Computed values

[r2SCAN] CaRuCuSi2 (I-4m2), -1.5% biaxial strain in the (001) plane: density of states within about 0.2 eV of the Fermi level = 0.517 states/eV per atom, mean in-plane stress, positive in tension = -2.468 GPa
[vdW-DF-cx] Au2NiPd3 (#123): density of states within about 0.2 eV of the Fermi level = 0.909 states/eV per atom, spin polarisation near the Fermi level = -56.25 %, largest spin moment on one atom = 0.870 μB
[r2SCAN] Mn4GeTe5 (#166) (remark: not the ground state): density of states within about 0.2 eV of the Fermi level = 0.121 states/eV per atom, spin polarisation near the Fermi level = 89.45 %, shear modulus (Hill average) = 32.07 GPa, Young's modulus (Hill average) = 80.67 GPa, elastic constant C11 = 95.90 GPa, elastic constant C12 = 33.01 GPa
[SCAN] Sc2SbS (#166): density of states within about 0.2 eV of the Fermi level = 0.453 states/eV per atom, mean Fermi velocity = 4.877 10⁵ m/s
[mTASK] Pt2MoSe6 (#12): density of states within about 0.2 eV of the Fermi level = 0.280 states/eV per atom, spin polarisation near the Fermi level = 65.24 %, largest spin moment on one atom = 2.368 μB
[vdW-DF-C09] Ga2In2NAs3 (#156): density of states within about 0.2 eV of the Fermi level = 0.143 states/eV per atom
[r2SCAN] Cr2GaC MAX phase (P63/mmc): density of states within about 0.2 eV of the Fermi level = 0.729 states/eV per atom, shear modulus (Hill average) = 135.6 GPa, Young's modulus (Hill average) = 333.3 GPa, elastic constant C11 = 367.2 GPa, elastic constant C12 = 95.24 GPa, elastic constant C13 = 137.7 GPa
[BLYP] eta2-AlCu (C2/m), +1.5% biaxial strain in the (001) plane: density of states within about 0.2 eV of the Fermi level = 0.222 states/eV per atom, energy relative to the unstrained cell = 3.928 meV/atom, mean in-plane stress, positive in tension = 2.742 GPa